DFT results

## B at the Si site with added H near the SiO₂/Si(001) interface, interface structure 2, a-SiO₂ side of interface 1, d = 0.6 Å
HSE06 results
remark: one site in one model; not checked against measurements
defect binding energy (positive if binding is favorable) relative to H_i placed 7.0 Å inside the Si, with the Fermi energy at the VBM of Si: 1.37 eV
Eb (relative to H_i at 7.0 Å depth in Si, EF = EV + Eg/2 of Si, positive if bound): 2.20 eV
hydrogen binding energy relative to its interstitial position 7.0 Å into the silicon (Fermi energy at the conduction-band minimum of Si, positive if favourable): 1.85 eV